{"compound": "Sc3Co2In3", "space_group": "Immm", "method": "r²SCAN with spin–orbit coupling", "magneto-crystalline anisotropy energy density K_MCA [MJ/m³]": 0.14, "magnetic anisotropy energy (MAE) [meV per magnetic atom]": 0.068}
{"compound": "Au1 K1 O8 S2", "space_group": "C2/c, monoclinic", "method": "r²SCAN", "electric field gradient V_zz at Au [×10²¹ V/m²]": 5.27, "asymmetry parameter of the electric field gradient at Au": 0.33}
{"compound": "Ba1 O8 P2 Sn1", "space_group": "C2/m, monoclinic", "system": "V_O defect, site 4i at 0.31 0 0.88", "method": "r²SCAN with HSE06 band edges", "remark": "further charges may be stable", "transition level ε(0/+2) measured from the VBM [eV]": 2.63, "transition level ε(0/+2) measured down from the CBM [eV]": 3.32}
{"compound": "P4mm BaTiO3(210) on Pnma SnS(100)", "method": "r²SCAN+rVV10 with HSE06 band edges", "valence band step from SnS to BaTiO3 [eV]": -2.59, "conduction band step from SnS to BaTiO3 [eV]": -0.44}
{"compound": "iron cobaltite", "space_group": "P4_122, tetragonal", "method": "r²SCAN+U", "Co 3d orbital occupancy per atom": 7.2, "centroid of the occupied Co 3d PDOS (E_VBM = 0) [eV]": -2.69, "Fe 3d orbital occupancy per atom": 5.6, "centroid of the occupied Fe 3d PDOS (E_VBM = 0) [eV]": -6.18, "O 2p orbital occupancy per atom": 5.1, "centroid of the occupied O 2p PDOS (E_VBM = 0) [eV]": -3.85}
{"compound": "Er3Si5 on Cd2SeTe(001)", "method": "r²SCAN", "specific interface energy γ_i [J m⁻²]": -0.17}
{"compound": "Pt2 Rh1", "space_group": "Immm, orthorhombic", "method": "r²SCAN with spin–orbit coupling", "μ_orb of Rh (spins ∥ c) [μB]": 0.033, "μ_orb of Pt (spins ∥ c) [μB]": 0.092, "Rh orbital magnetic moment (spin quantization axis along b) [μB]": 0.056, "Pt orbital magnetic moment (spin quantization axis along b) [μB]": 0.090}
{"compound": "orthorhombic perovskite praseodymium indate", "system": "In_i defect, in the growth that favours it most", "method": "r²SCAN with HSE06 band edges", "remark": "further charges may be stable", "formation energy (charge +2, Fermi level at VBM) [eV]": 0.12}
{"compound": "K3 Na1 O6 Th2", "space_group": "C2/c, monoclinic", "system": "vanadium substitutional on Th, site 4e at 0 0.25 0.25, in the growth that favours it most", "method": "r²SCAN with HSE06 band edges", "ΔH_f (E_F = E_VBM + E_g/2) [eV]": 2.64}
{"compound": "27H-carborundum", "space_group": "P3m1, trigonal", "method": "r²SCAN", "remark": "signs depend on the cell's orientation", "linear EO (Pockels) coefficient r51 [pm/V]": 0.29, "linear EO (Pockels) coefficient r13 [pm/V]": 0.29, "linear EO (Pockels) coefficient r33 [pm/V]": -0.24, "linear EO (Pockels) coefficient r22 [pm/V]": 0.05}
{"compound": "Ca2 Mn1 O6 Pt1", "space_group": "C2/m, monoclinic", "method": "r²SCAN with spin–orbit coupling", "magneto-crystalline anisotropy energy density K_MCA [MJ/m³]": 1.07, "magnetic anisotropy energy (MAE) [meV per magnetic atom]": 0.74}
{"compound": "H2 Np1 O6 P2", "space_group": "P-3m1, trigonal", "method": "r²SCAN+rVV10", "magnetic moment on the neptunium atom [μB]": 2.60}